First-principles data

formula  symmetry  method  volume [Å³ per atom]
orthorhombic SnZn2Cs4GeTe8  F222  r2SCAN+rVV10  40
cubic strontium subnitride  Fd-3m  optB86b-vdW  28
BaSrMn2O6  P63/mmc  r2SCAN+U  12
orthorhombic PdRh5La2B4  Pmmm  r2SCAN  14
monoclinic tungsten diarsenide  C2/m  r2SCAN  17
cubic Zn2S  Pa-3  HSE06  19
rhombohedral Al3Se4  R-3m  r2SCAN+rVV10  21
triclinic Mo7WO24  P1  r2SCAN+U  13